DFT results

O vacancy complexed with added hydrogen near the interface of a HfO₂ film with its Si(001) substrate, 1.1 Å into the amorphous HfO2 from interface 1, the upper (001) face of Si against HfO2 by TASK (remark: one site in one model; one charge is only metastable; the same calculation in HSE06 missed its lab check) → +1/0 CTL with respect to the VBM of Si 1.40 eV
B interstitial near the SiO₂/Si(001) interface (model 2), 0.6 Å into the Si from interface 1, bonded to 2 O + 1 Si at charge +1, bonded to 2 O + 1 Si at charge -1 by r2SCAN (remark: one site in one model; one charge is only metastable; includes a wider rearrangement of the stack; not converged with the cell's size; the same calculation in HSE06 missed its lab check) → 0/-1 CTL with respect to the VBM of Si 0.91 eV